Formula  System  Method  Remark  Result
Ga DB backed by three N atoms near the Al0.25Ga0.75N(0001)/Al2O3 interface  0.9 Å into the Al0.25Ga0.75N from interface 1, the Ga face, (0001), of Al0.25Ga0.75N against Al2O3, total charge 0, reaction: among the atoms of Ga-F + H2O, a step that breaks Ga-F, O-Al, Al-F and O-H and forms O-H, Al-O and Al-F  HSE06 + transition-state theory with a kT/h prefactor  one path at one site in one model; a more direct path may be much lower; not checked against measurements  log10 of the reverse-reaction rate per second with zero-point vibrational energy correction, 125 °C -0.3; log10 of the reverse-reaction rate per second with zero-point vibrational energy correction, 400 °C 5.3
individual Zn atom on the (0001) surface of Os  -  transition-state theory on PBEsol with r2SCAN+rVV10's prefactor  the same calculation in r2SCAN+rVV10 missed its lab check on barriers; only a scale, as the barrier is under 3 kT  per-path rate constant for hopping in the lowest-barrier direction at 250 °C 1.1e+11 s⁻¹; per-path rate constant for hopping in the lowest-barrier direction at 400 °C 2.2e+11 s⁻¹